DFT results

Within r²SCAN+rVV10, AsH3 adsorbed on the clean AlN(10-10) surface (coverage 1.08 per nm², reacted: split into AsH2 (on Al) and H (on N), 1 As-H bond opened) (remark: not checked against measurements; other products may be lower) is found to have a reactive adsorption energy from the gas (negative if exothermic) of -2.13 eV.

Within HSE06-D3//r²SCAN+rVV10, CF2 on hydroxylated m-ZrO2(-111) (2.3 terminal OH, 2.3 bridging OH, 2.3 H2O per nm²) (coverage 0.75 per nm², reacted: CHF2 (with H from the surface, on O and Zr)) (remark: not checked against measurements; other products may be lower) is found to have a reactive adsorption energy from the gas (negative if exothermic) of -3.32 eV.

Within r²SCAN+rVV10, SiH2I2 on the hydroxylated (111) surface of cubic bixbyite In2O3, 3.4 bridging OH nm⁻² (coverage 0.56 per nm², reacted: split into SiH2 (on O) and 2 × I (on In), 2 I-Si bonds opened) (remark: not checked against measurements; other products may be lower) is found to have a reactive adsorption energy from the gas (negative if exothermic) of -3.79 eV.

trisilylamine adsorbed on bare wurtzite ZnO(10-10) (coverage 0.75 per nm², reacted: split into Si3NH7 (on O) and 2 × H (on Zn), 2 Si-H bonds opened) was studied in HSE06-D3//r²SCAN+rVV10 (remark: not checked against measurements; other products may be lower), where its reactive adsorption energy from the gas (negative if exothermic) equals -3.65 eV.